DFT results

PBEsol+SOC predicts that MoCo3 (I4/mmm) has an electronic density of states near the Fermi level (within about 0.4 eV) of 1.165 states/eV per atom, a maximum local spin moment of 0.996 Bohr magnetons and a maximum absolute local orbital moment of 0.052 Bohr magnetons.

DFT-r2SCAN gives zinc on the mercury site (site 5 of 5) in CdHg5STe5 (Cm) (site fraction 1/15) a lattice parameter a of 15.11 angstrom, a unit-cell edge length b of 4.551 angstrom, a c-axis lattice parameter of 12.84 angstrom, a mean dopant–neighbour distance over the 4 closest atoms of 2.655 angstrom and an atomic volume change ΔΩ/Ω_0 of -1.217 %.

DFT-PBEsol gives Ag2ZnCoTeO6 (C2) an atomic volume of 13.8 A^3/atom.

rVV10 predicts that a neutral Cu interstitial in Pt2S3Se (P3m1) (36-atom cell, from the pure elements) has an energy of formation of 1.19 eV.

rVV10 gives InSb5Te9 (P1) an electronic density of states near the Fermi level (within about 0.4 eV) of 0.244 states/eV per atom.

DFT-HSE06 predicts that Na5CuO2Te (P4/mmm) has a theoretical largest gap near E_F of 2.671 eV and a theoretical energy gap between occupied and unoccupied states of 2.671 eV.

DFT-HSE06 gives the indium gallium aluminum arsenide InGaAl4As6 (P3m1) a theoretical largest gap near E_F of 1.381 eV and a theoretical energy gap between occupied and unoccupied states of 1.381 eV.

DFT-HSE06 gives germanium on the titanium site in TiRh3 intermetallic (Pm-3m) (site fraction 1/8) an electronic density of states near the Fermi level (within about 0.4 eV) of 0.564 states/eV per atom.

DFT-HSE06 predicts that antimony on the bismuth site in La5Cu2Bi intermetallic (I4/mcm) (site fraction 1/4) has a substitutional energy of -0.44 eV.

HSE12s gives Sn substituting for Zn in Ti4AuZnC2 (P-6m2) (1 in 4) an electronic density of states near the Fermi level (within about 0.4 eV) of 0.450 states/eV per atom.

DFT-PBEsol predicts that a (010)-oriented surface of Ba2RuO2Se2 (C2/m) (4.0 Å thick layer) has an electron affinity χ of 3.15 eV.

DFT-r2SCAN predicts that WTi2SiC4 (Pm) has a formation enthalpy of -0.08 eV per atom.